Computed values

| Compound | Symmetry | Theory | Result |
|---|---|---|---|
| Au2InSb | #6 | LDA | D(E) averaged from about 0.2 eV below to about 0.2 eV above E_F 0.408 states/eV per atom; avg. Fermi velocity v_F 9.128 10⁵ m/s |
| Bi2Sr3Se6 | #166 | r²SCAN+D3(BJ) | directional harmonic mean hole mass ⟨1/m_h*⟩⁻¹ 0.670 m_0 |